WCo2Si3 (space group P-4m2) / DFT (r2SCAN) / cell volume per atom: 13.4 A^3/atom
Al3Cu5 (space group Cmmm) / DFT (r2SCAN) / density of states within about 0.2 eV of the Fermi energy: 0.217 states/eV per atom
ordered Cd0.4Zn0.6S0.4Te0.6 (space group R3m) / hybrid DFT (HSE06) / cell volume per atom: 27.6 A^3/atom
Cs2SeN2 (space group R-3m) / hybrid DFT (HSE06) / calculated E_gap: 2.20 eV
ZnCuLa2 (space group Pmm2) / DFT (r2SCAN) / density of states within about 0.2 eV of the Fermi energy: 0.713 states/eV per atom / Fermi velocity averaged over the Fermi surface: 3.775 10⁵ m/s / free-carrier plasma energy averaged over all directions: 3.751 eV / direction-averaged resistivity scaling figure of merit (ρ_0λ): 17.38 10⁻¹⁶ Ω m²
Rh2CuAl3 (space group P4/mmm) / r2SCAN+SOC / density of states within about 0.4 eV of the Fermi energy: 0.241 states/eV per atom
Zr3Ag (space group I4/mmm) / hybrid DFT (HSE06) / density of states within about 0.2 eV of the Fermi energy: 0.974 states/eV per atom / Fermi velocity averaged over the Fermi surface: 3.269 10⁵ m/s
VRh (space group P4/mmm) / hybrid DFT (HSE06) / density of states within about 0.4 eV of the Fermi energy: 0.811 states/eV per atom
As4S5 (space group P2_1) / rVV10 / calculated E_gap: 1.50 eV
SnMgN2 (space group I-42d) / DFT (r2SCAN) / cell volume per atom: 13.9 A^3/atom
Ti4PAsBiSb (space group P2/m), +3% biaxial strain in the (001) plane / DFT (r2SCAN) / density of states within about 0.2 eV of the Fermi energy: 0.615 states/eV per atom / E(ε) − E(0): 16.86 meV/atom / mean in-plane normal stress in the tension-positive convention: 4.598 GPa
Zr3P2O3 (space group Cmcm) / DFT (r2SCAN) / conduction-band effective mass: 0.61 m₀